At the SG4 level, the Y3Sc2AlN6(010) surface (C2/m) (14.7-Å-thick slab) shows an electron affinity χ of 2.43 eV. According to PBEsol+D3(BJ), the (11-20) surface of CsPbTlBr6 (P312) (15.1 Å film) (remark: doubtful: it includes the strain energy of another functional's geometry) has a specific surface energy of 0.16 J m⁻². According to r²SCAN+D3(BJ)+SOC, the ordered GaP0.75Sb0.25(010) surface (Cm) (4.0-Å-thick slab) (remark: doubtful: it includes the strain energy of another functional's geometry) has a specific surface energy of 0.69 J m⁻². At the DFT-HSE06 level, an In_Al center (site 5 of 8) in ordered AlAs0.875Sb0.125 (Cm) (1 of 16 replaced) shows a calculated width of the largest electronic gap close to E_F of 1.773 eV and a calculated energy gap between occupied and unoccupied states of 1.773 eV. According to DFT-HSE06, the (100) surface of Sc4SiTe3 (I4/mmm) (5.7 Å film) has an electronic density of states near the Fermi level (within about 0.2 eV) of 0.431 states/eV per atom. According to DFT-PBEsol, RbLi2Br3 (Immm) has a calculated bandgap of 4.20 eV. According to DFT-PBEsol, Pd4Te (P-421c) has an electronic density of states near the Fermi level (within about 0.4 eV) of 0.456 states/eV per atom, a Voigt–Reuss–Hill shear modulus of 30.90 GPa, a polycrystalline Young's modulus (Hill) of 86.97 GPa, a C11 of 199.3 GPa, a C12 of 130.3 GPa and a C13 of 147.1 GPa. At the DFT-PBEsol level, Hf2Te (C2/m) shows a calculated bandgap of 0.00 eV. According to DFT-PBEsol, Ca6VSO7 (F-43m) has an electronic density of states near the Fermi level (within about 0.4 eV) of 0.273 states/eV per atom, a spin polarization ratio near the Fermi energy of 98.86 %, a maximum site-projected spin moment of 0.854 μB and an energy of mixing ΔE_mix (reference states: Ca6VO8 and Ca6VS8, both in space group Fm-3m) of 138.8 meV per atom. According to r²SCAN+SOC, LaPd6Cu6 (C2/m) has an electronic density of states near the Fermi level (within about 0.4 eV) of 0.311 states/eV per atom. At the AM05 level, La2PtCuGe4 (C2) shows an electronic density of states near the Fermi level (within about 0.4 eV) of 0.357 states/eV per atom. In the lab, InGaO3 (β-Ga2O3 type, C2/m) shows a band gap of 3.3 eV (approximate). According to HISS, hexagonal InGaO3 has a calculated width of the largest electronic gap close to E_F of 4.356 eV and a calculated energy gap between occupied and unoccupied states of 4.356 eV.